First-principles data

## methyl-terminated amorphous SiO2 with residual OH (2.8 Si-CH3 and 1.4 OH per nm²), a model of SiOCH, reaction O-H* + HfCl4 → O-HfCl3* + HCl at a full inhibitor layer of bis(dimethylamino)dimethylsilane (bound by SiMe2(NMe2)2 + H* → SiC4H12N* + C2H7N; 0.7 per nm²), 1.45 nm² cell
r2SCAN+rVV10 results
remark: one patch of a glass that a learned potential made; the slab may have a lower form
length of the reacting H–Cl bond in the transition-state structure: 1.43 Å
length of the reacting Hf–O bond in the transition-state structure: 2.02 Å
length of the reacting O–H bond in the transition-state structure: 1.40 Å
length of the reacting Hf–Cl bond in the transition-state structure: 2.78 Å